First-principles data

| Formula | Space group | Case | Theory | Remark | Result |
|---|---|---|---|---|---|
| the reaction CH2CH* → C2H2* + H* on Ru(10-11) | - | - | RPBE//rev-vdW-DF2 | not checked against measurements | reaction energy (each species adsorbed separately) -0.54 eV |
| amorphous InGaZnO4 | - | Zn atom (bonded to 4 O; 3.82 Å from the defect) at interstitial H (charge -1; as a hydroxyl; nearest metals Zn at 2.3 Å, Zn at 2.5 Å, Ga at 2.6 Å, Zn at 2.6 Å and Ga at 2.7 Å) | LAK on r2SCAN geometries | such values missed their lab check; a learned potential made the glass; metals trap two of the electrons, and in HSE06 such forms are almost never as stable as charge +1 | quadrupole coupling C_Q of ⁶⁷Zn 22.7 MHz |
| NH$_{2}$/NH-terminated β-Si$_{3}$N$_{4}$(0001) (6.0 NH$_{2}$ nm⁻², 6.0 NH nm⁻²) | - | band of the antisymmetric C-H stretch of CH3 bonded to C (2 modes per cell) at the reacting site after the step N-H* + Si(nPr)Cl3 → N-Si(nPr)Cl2* + HCl, cell area 1.5 nm² | r2SCAN+rVV10 | not checked against measurements; the product may have lower forms | infrared intensity (per cell, field normal to the surface) 28 km/mol |
| M-phase (P21/c) Hf$_{0.5}$Zr$_{0.5}$O$_{2}$ (111) film with 5 layers of metal ions and vacuum on both sides | - | hafnium planes alternating with zirconium planes, each surface having 1 oxygen atom(s) per 49 Å² cell replaced with 2 fluorine atoms apiece | r2SCAN+rVV10 | not checked against measurements | mean bond length of F bound to 1 cation (at the face with the lower vacuum level) 1.92 Å; mean Bader charge of F bound to 1 cation (at the face with the lower vacuum level) -0.70 e; mean bond length of F bound to 2 cations (at the face with the lower vacuum level) 2.14 Å; mean Bader charge of F bound to 2 cations (at the face with the lower vacuum level) -0.76 e; mean bond length of O bound to 2 cations (at the face with the lower vacuum level) 1.99 Å; mean Bader charge of O bound to 2 cations (at the face with the lower vacuum level) -1.25 e |
| reaction Ni(iPr-amd)2* → Ni(CH3CH(CH3)NC(CH3)NC(CH3)CH3)(iPr-amd)* + H* on Al/Ni-terminated NiAl(110) precovered with 21.9 Ni per nm² | - | 1.64 nm² cell, iPr-amd: N,N'-diisopropylacetamidinate | RPBE//rev-vdW-DF2 | may include the slab's own magnetism; the barrier may be far too high, as the path may not begin at the reactant's lowest pose; the surface itself rearranges | activation barrier from the adsorbed reactant 1.65 eV |
| amorphous InGaZnO_x (In/Ga/Zn molar ratio 1/3/2) | - | Ga atom (neighbours O at 1.83, 1.87 and 1.87 Å; nearest metal Ga at 2.88 Å; 1.87 Å from the defect) with the most spin in its sphere at an O vacancy holding one H (charge 0; as H on metal; the missing O was bonded to 1 In and 2 Ga; nearest metals Ga at 1.6 Å, Ga at 1.9 Å, In at 2.5 Å, Zn at 3.3 Å and In at 3.5 Å) | r2SCAN meta-GGA | not checked against measurements; a learned potential made the glass; it may ionize in a larger cell; this method's Ga and In couplings were 30 to 70% too small in two measured radicals; the isotropic part lacks core polarization; this form is never the stable one in HSE06 | isotropic ⁶⁹Ga hyperfine coupling 2492 MHz; principal ⁶⁹Ga hyperfine value (smallest in size) 2424 MHz; principal ⁶⁹Ga hyperfine value (middle in size) 2424 MHz; principal ⁶⁹Ga hyperfine value (largest in size) 2629 MHz |
| product complex of the gas-phase reaction Zr(N(CH3)2)4 + Si(OH)(NH2)3 → Zr(OSi(NH2)3)(N(CH3)2)3 + HN(CH3)2 | - | singlet; second reactant: a molecular model of a silanol on nitride; surface modeled: silicon nitride | r2SCAN-D4//ωB97X-D3(BJ) | not checked against measurements | enthalpy at 298 K relative to the separated reactants -157.1 kJ/mol |
| SiI$_{3}$OC(CH$_{3}$)(CHC(CH$_{3}$)(O))* → SiI$_{2}$OC(CH$_{3}$)(CHC(CH$_{3}$)(O))* + I* on Si-terminated CoSi$_{2}$(111) | - | - | harmonic transition-state theory on rev-vdW-DF2 | this method missed its lab check on barriers; a lower, chelated state may have been missed | log10 of the forward rate constant in s⁻¹ (200 °C) 8.9; log10 of the forward rate constant in s⁻¹ (300 °C) 9.7; log10 of the forward rate constant in s⁻¹ (400 °C) 10.2 |
| AlEt3 adsorbed on Mo(110), with half a layer of O in threefold hollows (2×1) | - | not dissociated, surface concentration 0.89E14 cm-2 | vdW-DF2 | not checked against measurements; counts from the monomer, though the vapour can be largely dimers; at best metastable, as a reacted form is lower in r2SCAN+rVV10 | adsorption energy (negative if bound) -1.15 eV |
| amorphous InGaZnO_x (In/Ga/Zn molar ratio 1/2/1) | - | O atom (bonded to 1 In and 2 Ga; 3.72 Å from the defect) at an O vacancy holding one H (charge +1; as H on metal; the missing O was bonded to 1 In and 2 Ga; nearest metals Ga at 1.9 Å, In at 2.0 Å, Ga at 2.9 Å, In at 3.1 Å and Zn at 3.3 Å) | HSE06 on r2SCAN geometries | such values missed their lab check; a learned potential made the glass; includes a lasting rearrangement of the glass | quadrupole coupling C_Q of ¹⁷O 6.38 MHz |
| titanium monoaluminide (TiAl) | P4/mmm, tetragonal | random distribution of interstitial oxygen, defect-to-lattice-site ratio 11.8:100 | LDA on PBEsol geometries | - | density of states at the Fermi level 0.72 states/(eV atom) |
| O dangling bond (backed by two Hf) with Cl in place of the O near the interface of amorphous HfO2 on monolayer WSe2 | - | within non-crystalline HfO$_{2}$, 1.5 Å from interface no. 1 | r2SCAN+rVV10 | one site in one model; shallow levels aren't counted | stable charge across the gap of monolayer WSe2 0.00 e |
| reaction of adsorbed Al(CH$_{3}$) with adsorbed H to give adsorbed Al and adsorbed CH$_{4}$ on the Al/Sc-terminated (111) surface of Al$_{3}$Sc | - | - | harmonic transition-state theory on optB88-vdW//rev-vdW-DF2 | the same calculation in rev-vdW-DF2 missed its lab check on barriers | log10 of the forward rate constant in s⁻¹ (200 °C, per site at unit coverages) -9.5; log10 of the forward rate constant in s⁻¹ (300 °C, per site at unit coverages) -5.5; log10 of the forward rate constant in s⁻¹ (400 °C, per site at unit coverages) -2.7; log10 of the backward rate constant in s⁻¹ (300 °C, per site at unit coverages) -3.7 |
| IrAl | Pm-3m | free-standing 1.12 nm thick (111) film, 13 atomic layers, both faces Al-terminated, 300 K, current along [1-21] | r2SCAN meta-GGA | not checked against measurements | ballistic conductance per width (Fermi level shifted by -0.2 eV) 9.74 G₀/nm; ballistic conductance per width (Fermi level shifted by -0.1 eV) 8.99 G₀/nm; ballistic conductance per width (Fermi level shifted by +0.1 eV) 7.07 G₀/nm; ballistic conductance per width (Fermi level shifted by +0.2 eV) 7.36 G₀/nm |
| the third transition state in the aqueous cleavage of the Si-O bond of SiF3-OSiF3 (a cluster model of SiO2) by HF2⁻ | - | 3 further explicit waters, etchant at 1 mol/L, associative path; at this point: Si-O breaks | ωB97M-V/SMD//B3LYP-D4 | - | Si-O Wiberg bond order (bond to the leaving group) 0.60; intrinsic atomic orbital charge on the central Si 2.06 e; intrinsic atomic orbital charge on the leaving O -1.02 e |
| monoclinic (P21/c) Hf0.5Zr0.5O2 with La on 6.25% of the cation sites, Si on 3.12% of the cation sites and compensating vacancies on 1.56% of the O sites | - | stress-free, one quasi-random Zr15Hf14La2SiO63 cell | HSE06 hybrid DFT | not checked against measurements | computed band gap (counting any defect levels) 5.61 eV |